Simulation summary

r²SCAN+rVV10 on rescaled rev-vdW-DF2 geometries predicts that Zn-doped Nb(110) (one substitutional dopant, site 4.6 Å below the surface) (remark: the same calculation in rev-vdW-DF2 missed its lab check on pure metals) has a substitution energy of Zn for Nb relative to bulk Zn and bulk Nb of -0.05 eV.
ωB97X-D3(BJ) predicts that the saddle point for the gas-phase MoO2I2 + N2H4 → MoO(NH2NH)(OH)I2 addition (singlet pathway) has a modulus of the imaginary frequency ω‡ of 1547 1/cm and a net Hirshfeld charge on the first reactant moiety of -0.21 e.
DFT (r2SCAN) predicts that the Ir vacancy on MnP-structured IrSi(011) with Si termination (most stable bulk-truncated termination) (remark: this method missed its lab check on pure metals' adatoms; the perfect crystal would probably distort at 0 K; a lower path may exist; the crystal distorts easily, so it may depend on the cell) has an Em (∥ [100]) of 2.10 eV and a diffusion barrier Em perpendicular to [100] of 2.73 eV.
hybrid DFT (HSE06) gives Re_Mo defect in a free-standing 2H-MoS2 monolayer (remark: such values missed their lab check) a (0/-) level relative to the valence band maximum of 2.39 eV, a (0/-) level's depth below the conduction band minimum of -0.17 eV and a charge-state transition energy E(0/-1) on the absolute vacuum scale of -3.98 eV.
DFT (r2SCAN) gives chemically disordered fcc Cu0.5Au0.5 an average Bader charge of Cu of 0.26 e and an average Bader charge of Au of -0.26 e.
rev-vdW-DF2//r²SCAN+rVV10 predicts that the reaction [C2H5O]* + HfI4 → I* + [C2H5O]HfI3 at a full inhibitor layer of ethanol (bound by EtOH + OH* → C2H5O* + H2O; 5.9 per nm²) on amorphous HfO2 film surface with an areal OH density of 6.7/nm² (simulation cell cross-section 1.19 nm²) (remark: not checked against measurements; one patch of a glass that a learned potential made; other bonds change too) has an overall reaction energy, separated reactants to separated products of 0.07 eV.
rev-vdW-DF2 predicts that Cl–H bond scission of HCl* to Cl* + H* over the Ni/Si termination of NiSi(111) (remark: this method missed its lab check) has an activation energy from the adsorbed reactant of 0.06 eV and a transition-state energy referenced to the vapour-phase reactant of -0.22 eV.
scalar-relativistic MP2 predicts that a single gas-phase pair of neutral Kr and Pt atoms (lowest-energy state found, with respect to the isolated atoms) (remark: not checked against measurements) has a potential energy of interaction with the atoms 0.5 Å apart of 3303.0 eV, a potential energy of interaction with the atoms 0.6 Å apart of 1748.4 eV, a potential energy of interaction with the atoms 0.7 Å apart of 1004.9 eV, a potential energy of interaction with the atoms 0.8 Å apart of 607.0 eV, a potential energy of interaction with the atoms 0.9 Å apart of 372.4 eV and a potential energy of interaction with the atoms 1 Å apart of 229.7 eV.
r²SCAN+rVV10 gives a C atom (bonded to 3 H and Ga; C-Ga 2.01 Å) of intact adsorbed GaMe3 on clean surface of InGaZnO4 in the amorphous phase (coverage 0.86 × 10¹⁴ cm⁻²) (remark: one small patch, and a learned potential made the glass; at best metastable, as a reacted form is lower) a C-H bond length (min) of 1.09 Å, a d_max(C–H) of 1.10 Å and a height relative to the topmost heavy atom of the surface before adsorption of 1.3 Å.
HSE06 ΔSCF on r²SCAN+rVV10 geometries gives a Ga atom (in C2H7GaN; bonded to N and C, and to 2 N of the surface) of the adsorbed product of the step N-GaEt2* + NH3 → N-GaEt(NH2)* + C2H6 (earlier: GaEt3 binds at N-H and loses Et as C2H6) on β-Si3N4(0001) with 6.0 NH2 and 6.0 NH per nm² (coverage 0.67 per nm²) (remark: its lab check passed, but had no case like this; its calibration, in a metal, may not carry over; the product may have lower forms) an EB(Ga 2p3/2) (adsorbate-free surface E_vac = 0, calibrated to one experimental line) of 1120.70 eV.
HSE06-D3(BJ)//r²SCAN+rVV10 gives the reaction O-H* + MoOCl4 → O-MoOCl3* + HCl on amorphous TiO2 film surface with an areal OH density of 4.1/nm² (simulation cell cross-section 1.46 nm²) (remark: not checked against measurements; one patch of a glass that a learned potential made) a ΔEr for forming the adsorbed products from the non-interacting reactants of -1.39 eV, an overall reaction energy, separated reactants to separated products of -0.99 eV and a gaseous product desorption energy of 0.41 eV.
transition-state theory on optB88-vdW//r²SCAN+rVV10 predicts that the reaction [C4H9S]* + MoCl5 → Cl* + [C4H9S]MoCl4 at a full inhibitor layer of butanethiol (bound by BuSH + OH* → C4H9S* + H2O; 5.6 per nm²) on Cu2O(100) with 5.6×10¹⁴ cm⁻² bridging OH (copper native oxide model) (in-plane cell area 1.43 nm², pressure of the gas 10 Pa) (remark: not checked against measurements; a higher saddle may lie on the way; a surface atom is drawn up, over an unknown barrier; from a constrained structure, not a true saddle; includes a rearrangement of the surface; the adsorbed precursor is ionized, so this holds only at about one per cell; the top may be a constrained point on the way into the layer; with estimated vibrations) has an Arrhenius parameter Ea for the rate constant from the adsorbed state at 400 °C of 3.09 eV and a base-10 logarithm of the unimolecular rate constant from the adsorbed state in s⁻¹ at 400 °C of -10.3.
transition-state theory on r²SCAN+rVV10 predicts that the reaction O-H* + MoCl5 → O-MoCl4* + HCl at a full inhibitor layer of ethanethiol (bound by EtSH + OH* → C2H5S* + H2O; 4.5 per nm²), less one molecule per cell, on amorphous Al2O3 film surface with an areal OH density of 7.2/nm² (in-plane cell area 1.11 nm², pressure of the gas 10 Pa) (remark: not checked against measurements; one patch of a glass that a learned potential made; the slab has a lower form; with estimated vibrations) has a log10 of net reaction events per site per second at 250 °C, disregarding competing reactions of 4.1, a log10 of net reaction events per site per second at 400 °C, disregarding competing reactions of 3.5 and a log10 of net reaction events per site per second at 550 °C, disregarding competing reactions of 2.7.
HSE06 ΔSCF on r²SCAN geometries predicts that an oxygen–titanium divacancy (VO–VTi) in tetragonal strontium titanium oxide (charge -2, on the O site with 2 Ti at 1.96 Å and 4 Sr at 2.67 to 2.85 Å, atom: O with 1 Ti at 1.78 Å and 4 Sr at 2.57 to 2.74 Å, 2.1 Å from the defect) (remark: such values missed their lab check) has an O 1s binding energy shift with respect to the corresponding site in the pristine bulk of -0.53 eV and an O 1s core-level binding energy shift relative to the average over O sites in the perfect crystal of -0.52 eV.
DFT (r2SCAN) gives the 180° domain wall on (21-30) in wurtzite CdS (an IDB* with a kink every 2½ cells, whose step moves those kinks, at -3% biaxial strain across the polar axis) (remark: not checked against measurements) a domain wall energy per unit area of 148.2 mJ/m², a Peierls barrier of the domain wall per unit area of 84.0 mJ/m² and a polarization change across the domain wall of 117.2 μC cm⁻².
DD-RSH-CAM gives Pt on Ga's site in wurtzite GaN (P63mc) a PL FWHM (300 K, electron capture, initial charge +1) of 0.52 eV.
PBE0-D3(BJ)/SMD//B3LYP-D4 predicts that hydrolytic cleavage of the silicon–oxygen bond of the SiO2 model compound Si(OH)3-OSi(OH)3 facilitated by aqueous H3PO4 (microsolvated by 3 extra waters, 1 mol/L etchant, associative route) (remark: this method missed its lab check; the change with temperature is unreliable; a lower path may exist) has a per-bond log10 TST rate (rate in s⁻¹) for 1 M etchant at T = 80 °C of -2.2 and a per-bond log10 TST rate (rate in s⁻¹) for 1 M etchant at T = 160 °C of -1.6.
HSE06-D3(BJ)//r²SCAN+rVV10 gives the reaction SiH2CH3* + H* → SiH2* + CH4(g) (elimination from an adsorbed fragment; the group's CH3 leaves with the other site's H) at two bonded surface atoms (Ge-SiH2CH3 and Ge-H) on otherwise hydrogen-terminated Si(110) surface (slab area 1.25 nm² per cell) (remark: not checked against measurements; the path's product lies well above the lowest) a ΔE‡_rev (adsorbed products → TS) of 0.85 eV.
ωB97M-V/SMD//B3LYP-D4 with 12 explicit outer waters gives the aqueous [Ru(OH)3(H2O)3]⁺/[Ru(OH)3(H2O)3] redox couple (remark: the method's mean absolute error on like measurements is 0.19 V) a standard reduction potential E° versus the standard hydrogen electrode of 0.65 V.
optB88-vdW//r²SCAN+rVV10 predicts that (cyclopentadienyl)tris(dimethylamido)hafnium adsorbed on a full inhibitor layer of ethanethiol (bound by EtSH → C2H5S* + ½ H2; 6.1 per nm²), less one molecule per cell, on bare Cu(111) surface (simulation cell cross-section 1.48 nm²) (remark: not checked against measurements) has a molecular adsorption energy (negative if bound) of -0.99 eV.
ωB97X-D3(BJ) predicts that gaseous Rh(C5Me5)(CO)2⁻ (doublet, anion of: dicarbonyl(pentamethylcyclopentadienyl)rhodium) has a center-to-ligand d_min(Rh–C) of 1.834 Å, a longest centre–ligand distance r_max(Rh–C) of 2.547 Å, a C–Rh–C angle of 96 °, a smallest C-Rh-C5Me5 angle of 130 degrees and a largest C-Rh-C5Me5 angle of 135 degrees.
scalar-relativistic ωB97M-V predicts that an isolated pair of neutral As and Sn atoms (lowest electronic state found, spin-unrestricted) (remark: unlike r2SCAN's) has a number of excess majority-spin electrons at a distance of 0.4 Å of 3, a number of excess majority-spin electrons at a distance of 0.5 Å of 1 and a number of excess majority-spin electrons at a distance of 0.6 Å of 1.
rev-vdW-DF2 gives CH3C adlayer on the Si-terminated WSi2(112) surface (tetragonal phase) (cell cross-section 1.24 nm^2) (remark: the surface itself rearranges; a forced packing, past saturation) a Φ(θ = 9.6 nm⁻²) of 3.66 eV and an average QTAIM (Bader) charge per adsorbate at 9.6 nm⁻² of -1.76 e.
r²SCAN with HSE06 band edges gives As on O's site in Dy2O3 (Ia-3) (remark: a further charge may be stable; this method missed its lab check) a highest stable charge state of 5 e and a minimum stable charge state of -1 e.
RPBE-D3//r²SCAN+rVV10 predicts that AlCl3 adsorbed on α-quartz SiO2(10-10) with 7.6 vicinal silanols per nm² (0.76 intact molecules per nm²) (remark: the same calculation in r2SCAN+rVV10 missed its lab check; counts from the monomer, though the vapour can be largely dimers) has an Ead (negative values indicate attraction to the surface) of -1.42 eV.
RPBE on rescaled r²SCAN geometries predicts that (111) cleavage through a layer of substitutional Mg on Rh sites in metallic rhodium (Fm-3m) (Mg areal density 4.0 nm⁻², i.e. 1 per 4 in-plane primitive cells, uncharged cell, interlayer spacing 2.19 Å at the cut) (remark: not checked against measurements; may be of another magnetic state) has a relaxed work of separation W_sep (both surfaces combined) of 3.45 J/m2.
ωB97M-V/SMD//B3LYP-D4 predicts that the intermediate in the aqueous cleavage of the Si-Br bond of SiH(SiH3)2-Br (a cluster model of silicon after a halogen's etch) by F⁻ (3 further explicit waters, etchant at 1 mol/L, associative path; at this point: adduct) has a Wiberg bond index of the Si–Br bond to the leaving group of 0.22, a charge of the central Si in Knizia's intrinsic atomic orbital scheme of 0.63 e, an IAO atomic charge on the departing Br atom of -0.71 e and a WBI(Si–F, new bond) of 0.49.
r²SCAN+rVV10 predicts that Ta(NMe2)5 adsorbed on bare Co(0001) (0.68 intact molecules per nm²) has an adsorbate net charge from Bader analysis of 0.07 e, a Δφ upon adsorption of -1.22 eV and an absolute value of the Hirshfeld magnetic moment on the adsorbate of 0.04 Bohr magnetons.
r²SCAN ΔSCF on r²SCAN+rVV10 geometries predicts that a surface Pt atom (bonded to 9 Pt, and to C of the adsorbate; 0.1 Å above the adsorbate-free surface's top heavy atom) beside the adsorbed product of the step RuCp2 → C10H9Ru* + H* (RuCp2 dissociates at a C-H bond of a ring) on pristine Pt(111) (coverage 0.94 × 10¹⁴ cm⁻²) (remark: its lab check passed, but had no case like this; the program warned about the relaxation's electronic state; the product may have lower forms) has an EB(Pt 4f7/2) (EF = 0, calibrated to one experimental line) of 71.87 eV, a Pt 4f7/2 binding energy shift relative to the substrate peak of 0.81 eV, a ΔBE_initial(Pt 4f7/2) vs. substrate peak of 0.37 eV and a Pt 4f7/2 core-level shift from the substrate line (final-state part only) of 0.44 eV.
transition-state theory on PBE0-D3(BJ)//ωB97M-V gives the gas-phase reaction NbEt5 → NbHEt4 + C2H4 (remark: not checked against measurements) a log10 of the HPL rate constant k∞ in s⁻¹ at 200 °C of -0.2, a log10 of the HPL rate constant k∞ in s⁻¹ at 300 °C of 2.0 and a log10 of the HPL rate constant k∞ in s⁻¹ at 400 °C of 3.6.
r²SCAN-D4//ωB97X-D3(BJ) gives the abstraction reaction SiH2I2 + CH3 → SiH2I + CH3I in the gas phase a H(products) − H(reactants) at 298 K of 70.4 kJ mol⁻¹.
r²SCAN+rVV10 predicts that the originally adsorbate-free (111) facet of bixbyite Y2O3 after an uptake of 1.5 HCl per nm² (1.94 nm^2 surface supercell) (remark: from a provisional projection) has a back-bond strength as mean ICOHP before modification, O–Y bonds that stay intact at surface O bonding to 1 added H of -4.43 eV and a final-state average ICOHP of the unbroken back bonds to Y of surface O atoms having 1 added H neighbours of -2.64 eV.